{"formula": "Na6Cl5Br", "sg": "Cmmm, #65", "case": "-0.5% biaxial strain in the (010) plane", "xc": "PBE", "me* [mₑ]": 0.39}
{"formula": "YZnGaO4", "sg": "R3m, #160", "case": "+1.6% biaxial strain in the (10-10) plane, other dimensions held", "xc": "PBEsol", "me* [mₑ]": 0.33}